We ran rev-vdW-DF2 on the band of the Hf-N stretch of N bonded to two C and Hf (mixed with the skeletal bend at N bonded to two C and Hf; symmetric N-C stretch of CH3 bonded to N; one mode per cell) at the reacting site before the step O-Hf(C5H5)(NMe2)(OH)* + H2O → O-Hf(C5H5)(OH)2* + HNMe2 (earlier: HfCp(NMe2)3 binds at O-H and loses NMe2 as HNMe2, then H2O replaces the grafted group's NMe2 with OH, releasing HNMe2) on SiO2(101) (α-cristobalite, 4.9 single silanols/nm²) (cell area 1.6 nm²) (remark: such values missed their lab check in r2SCAN+rVV10) and found that its harmonic wavenumber is 529 cm⁻¹.